DFT results

DFT-PBE predicts that 4H-silicon carbide ((0001) biaxial strain, ε = -2.4%) has an energy relative to the unstrained structure of 23.29 meV atom⁻¹ and a mean in-plane stress (negative in compression) of -15.42 GPa.
MACE-MPA-0 (machine-learned potential) gives Ba2TiPbO6 [Amm2] ((001) biaxial strain, ε = +1.5%) a cell volume per atom of 16 A^3/atom.
DFT-PBEsol predicts that ZrGeO4 (zirconium germanate) [P-4m2] has an electron band mass of 0.24 m_e.
mBJ predicts that NaNbO3 [R3c] has an electron band mass of 1.06 m_e.